Task: estimate the PBEsol result for a (110)-oriented V₂FeGa surface (Ama2) (3.7 Å slab).
Answer: mean nearest-neighbor separation 2.274 Å, z_max − z_min of the slab's atomic positions 2.667 Å and shortest interatomic contact 2.181 Å

Task: estimate the r²SCAN result for a (101̄0)-oriented La₃IrPd₂Sn₃ surface (P6̄2m) (19.6 Å slab).
Answer: mean nearest-neighbor separation 2.900 Å, z_max − z_min of the slab's atomic positions 18.34 Å and shortest interatomic contact 2.770 Å